{"compound": "Ti6Al3C2N", "space_group": "Cm", "system": "+2.4% biaxial strain in the (010) plane", "method": "OFR2", "volume [Å³ per atom]": 14.0}